DFT results

crystal, space group, functional, calculated band gap Eg [eV]
Ag6 O6 S1, "R-3, rhombohedral", GW (G0W0@r2SCAN), 0.96